Calculated properties

| compound | space group | system | functional | cell volume per atom [Å³/atom] |
|---|---|---|---|---|
| Al2SnCuS5 | P3m1 | pressurized to 2 GPa | rev-vdW-DF2 | 18 |
| SrMg2Pb | P4/mmm | - | LAK | 31 |